Simulation summary

formula; space group; case; theory; result
Mg2Ni3As; R-3m; -; PBEsol+DMFT; "largest lasting magnetic moment of any d shell in the paramagnetic regime 0.048 μ_B; largest instantaneous d-electron local moment 0.936 μ_B; QP mass enhancement 1.229"
3R-MoTe2; -; -; PBEsol+DMFT; "largest lasting magnetic moment of any d shell in the paramagnetic regime 0.000 μ_B; largest instantaneous d-electron local moment 1.787 μ_B"
hexagonal Fe3MgSn2; P6/mmm, hexagonal; -; PBEsol+DMFT; "largest lasting magnetic moment of any d shell in the paramagnetic regime 1.607 μ_B; largest instantaneous d-electron local moment 2.181 μ_B; QP mass enhancement 4.200"
Heusler Co2ScSn; -; under 20 GPa pressure; PBEsol+DMFT; "largest lasting magnetic moment of any d shell in the paramagnetic regime 0.388 μ_B; largest instantaneous d-electron local moment 1.383 μ_B; QP mass enhancement 1.774"